DFT results

* Sc<sub>4</sub>SiTe<sub>3</sub> (No. 194), element: Te: r²SCAN+rVV10, harmonic lowest optical phonon frequency ω<sub>opt</sub>(Γ) in r2SCAN (< 0 if imaginary) 39 cm-1, r2SCAN frequency of the highest-lying Γ phonon before the LO-TO correction 315 cm-1, lowest wavenumber of the cell-doubling phonons calculated with r2SCAN (negative if imaginary) 22 cm-1, most negative vibrational frequency with the r2SCAN meta-GGA (0 if all frequencies are real) 0 cm-1, r²SCAN maximum phonon frequency ω<sub>max</sub> 333 cm-1, r2SCAN phonon frequency averaged over all modes 170 cm-1
* foordite (tin niobate), element: Sn: r²SCAN, harmonic lowest optical phonon frequency ω<sub>opt</sub>(Γ) in r2SCAN (< 0 if imaginary) 50 cm-1, r2SCAN frequency of the highest-lying Γ phonon before the LO-TO correction 894 cm-1, lowest wavenumber of the cell-doubling phonons calculated with r2SCAN (negative if imaginary) 48 cm-1, most negative vibrational frequency with the r2SCAN meta-GGA (0 if all frequencies are real) 0 cm-1, r²SCAN maximum phonon frequency ω<sub>max</sub> 911 cm-1, r2SCAN phonon frequency averaged over all modes 346 cm-1
* La<sub>5</sub>SbTe<sub>4</sub> (No. 166), element: Te: r²SCAN+rVV10, harmonic lowest optical phonon frequency ω<sub>opt</sub>(Γ) in r2SCAN (< 0 if imaginary) 47 cm-1, r2SCAN frequency of the highest-lying Γ phonon before the LO-TO correction 152 cm-1, lowest wavenumber of the cell-doubling phonons calculated with r2SCAN (negative if imaginary) 24 cm-1, most negative vibrational frequency with the r2SCAN meta-GGA (0 if all frequencies are real) 0 cm-1, r²SCAN maximum phonon frequency ω<sub>max</sub> 152 cm-1, r2SCAN phonon frequency averaged over all modes 102 cm-1
* cesium tin arsenide Cs<sub>2</sub>SnAs<sub>2</sub> (No. 72): r²SCAN+rVV10, harmonic lowest optical phonon frequency ω<sub>opt</sub>(Γ) in r2SCAN (< 0 if imaginary) 38 cm-1, r2SCAN frequency of the highest-lying Γ phonon before the LO-TO correction 232 cm-1, lowest wavenumber of the cell-doubling phonons calculated with r2SCAN (negative if imaginary) -5 cm-1, r²SCAN maximum phonon frequency ω<sub>max</sub> 234 cm-1
* Ag2ZnSiSe2S2 (C2), element: Zn: r²SCAN, harmonic lowest optical phonon frequency ω<sub>opt</sub>(Γ) in r2SCAN (< 0 if imaginary) 44 cm-1, r2SCAN frequency of the highest-lying Γ phonon before the LO-TO correction 492 cm-1, lowest wavenumber of the cell-doubling phonons calculated with r2SCAN (negative if imaginary) 19 cm-1, most negative vibrational frequency with the r2SCAN meta-GGA (0 if all frequencies are real) 0 cm-1, r²SCAN maximum phonon frequency ω<sub>max</sub> 516 cm-1, r2SCAN phonon frequency averaged over all modes 184 cm-1
* cubic pyrochlore yttrium digermanate: r²SCAN, harmonic lowest optical phonon frequency ω<sub>opt</sub>(Γ) in r2SCAN (< 0 if imaginary) 84 cm-1, r2SCAN frequency of the highest-lying Γ phonon before the LO-TO correction 753 cm-1, lowest wavenumber of the cell-doubling phonons calculated with r2SCAN (negative if imaginary) 86 cm-1, most negative vibrational frequency with the r2SCAN meta-GGA (0 if all frequencies are real) 0 cm-1, r²SCAN maximum phonon frequency ω<sub>max</sub> 777 cm-1, r2SCAN phonon frequency averaged over all modes 388 cm-1
* Ca<sub>7</sub>Ge<sub>3</sub>N<sub>2</sub> (No. 65): r²SCAN, harmonic lowest optical phonon frequency ω<sub>opt</sub>(Γ) in r2SCAN (< 0 if imaginary) 47 cm-1, r2SCAN frequency of the highest-lying Γ phonon before the LO-TO correction 485 cm-1, lowest wavenumber of the cell-doubling phonons calculated with r2SCAN (negative if imaginary) -30 cm-1, most negative vibrational frequency with the r2SCAN meta-GGA (0 if all frequencies are real) -30 cm-1, r²SCAN maximum phonon frequency ω<sub>max</sub> 485 cm-1
* indium bismuth phosphide In<sub>4</sub>BiP<sub>3</sub> (No. 38): r²SCAN+rVV10, harmonic lowest optical phonon frequency ω<sub>opt</sub>(Γ) in r2SCAN (< 0 if imaginary) 19 cm-1, r2SCAN frequency of the highest-lying Γ phonon before the LO-TO correction 306 cm-1, lowest wavenumber of the cell-doubling phonons calculated with r2SCAN (negative if imaginary) 19 cm-1, most negative vibrational frequency with the r2SCAN meta-GGA (0 if all frequencies are real) 0 cm-1, r²SCAN maximum phonon frequency ω<sub>max</sub> 322 cm-1, r2SCAN phonon frequency averaged over all modes 171 cm-1
* Al<sub>2</sub>CS (No. 164): r²SCAN+rVV10, harmonic lowest optical phonon frequency ω<sub>opt</sub>(Γ) in r2SCAN (< 0 if imaginary) 96 cm-1, r2SCAN frequency of the highest-lying Γ phonon before the LO-TO correction 882 cm-1, lowest wavenumber of the cell-doubling phonons calculated with r2SCAN (negative if imaginary) 21 cm-1, most negative vibrational frequency with the r2SCAN meta-GGA (0 if all frequencies are real) 0 cm-1, r²SCAN maximum phonon frequency ω<sub>max</sub> 896 cm-1, r2SCAN phonon frequency averaged over all modes 407 cm-1
* matlockite lead fluorochloride: r²SCAN, harmonic lowest optical phonon frequency ω<sub>opt</sub>(Γ) in r2SCAN (< 0 if imaginary) 43 cm-1, r2SCAN frequency of the highest-lying Γ phonon before the LO-TO correction 293 cm-1, lowest wavenumber of the cell-doubling phonons calculated with r2SCAN (negative if imaginary) 23 cm-1, most negative vibrational frequency with the r2SCAN meta-GGA (0 if all frequencies are real) 0 cm-1, r²SCAN maximum phonon frequency ω<sub>max</sub> 353 cm-1, r2SCAN phonon frequency averaged over all modes 138 cm-1
* zirconium nitride Zr<sub>4</sub>N<sub>5</sub> (No. 87): r²SCAN, harmonic lowest optical phonon frequency ω<sub>opt</sub>(Γ) in r2SCAN (< 0 if imaginary) 85 cm-1, r2SCAN frequency of the highest-lying Γ phonon before the LO-TO correction 573 cm-1, lowest wavenumber of the cell-doubling phonons calculated with r2SCAN (negative if imaginary) 53 cm-1, most negative vibrational frequency with the r2SCAN meta-GGA (0 if all frequencies are real) 0 cm-1, r²SCAN maximum phonon frequency ω<sub>max</sub> 643 cm-1, r2SCAN phonon frequency averaged over all modes 346 cm-1
* Tb5Te4 (I4/m), element: Te: r²SCAN+rVV10, harmonic lowest optical phonon frequency ω<sub>opt</sub>(Γ) in r2SCAN (< 0 if imaginary) -15 cm-1, r2SCAN frequency of the highest-lying Γ phonon before the LO-TO correction 168 cm-1, lowest wavenumber of the cell-doubling phonons calculated with r2SCAN (negative if imaginary) -47 cm-1, most negative vibrational frequency with the r2SCAN meta-GGA (0 if all frequencies are real) -47 cm-1, r²SCAN maximum phonon frequency ω<sub>max</sub> 168 cm-1
* cubic scandium dodecaboride: r²SCAN, harmonic lowest optical phonon frequency ω<sub>opt</sub>(Γ) in r2SCAN (< 0 if imaginary) -58 cm-1, r2SCAN frequency of the highest-lying Γ phonon before the LO-TO correction 1108 cm-1, lowest wavenumber of the cell-doubling phonons calculated with r2SCAN (negative if imaginary) 123 cm-1, most negative vibrational frequency with the r2SCAN meta-GGA (0 if all frequencies are real) -58 cm-1, r²SCAN maximum phonon frequency ω<sub>max</sub> 1108 cm-1
* ordered Ba<sub>0.4</sub>Sr<sub>0.4</sub>Ca<sub>0.2</sub>TiO<sub>3</sub> (No. 6): r²SCAN, harmonic lowest optical phonon frequency ω<sub>opt</sub>(Γ) in r2SCAN (< 0 if imaginary) 45 cm-1, r2SCAN frequency of the highest-lying Γ phonon before the LO-TO correction 813 cm-1, lowest wavenumber of the cell-doubling phonons calculated with r2SCAN (negative if imaginary) 39 cm-1, most negative vibrational frequency with the r2SCAN meta-GGA (0 if all frequencies are real) 0 cm-1, r²SCAN maximum phonon frequency ω<sub>max</sub> 830 cm-1, r2SCAN phonon frequency averaged over all modes 322 cm-1
* Hf4ZrN5 (R3m): r²SCAN, harmonic lowest optical phonon frequency ω<sub>opt</sub>(Γ) in r2SCAN (< 0 if imaginary) 74 cm-1, r2SCAN frequency of the highest-lying Γ phonon before the LO-TO correction 579 cm-1, lowest wavenumber of the cell-doubling phonons calculated with r2SCAN (negative if imaginary) 43 cm-1, most negative vibrational frequency with the r2SCAN meta-GGA (0 if all frequencies are real) 0 cm-1, r²SCAN maximum phonon frequency ω<sub>max</sub> 579 cm-1, r2SCAN phonon frequency averaged over all modes 330 cm-1
* potassium cadmium tin oxide K<sub>2</sub>CdSnO<sub>4</sub> (No. 5): r²SCAN, harmonic lowest optical phonon frequency ω<sub>opt</sub>(Γ) in r2SCAN (< 0 if imaginary) 103 cm-1, r2SCAN frequency of the highest-lying Γ phonon before the LO-TO correction 664 cm-1, lowest wavenumber of the cell-doubling phonons calculated with r2SCAN (negative if imaginary) 17 cm-1, most negative vibrational frequency with the r2SCAN meta-GGA (0 if all frequencies are real) 0 cm-1, r²SCAN maximum phonon frequency ω<sub>max</sub> 688 cm-1, r2SCAN phonon frequency averaged over all modes 258 cm-1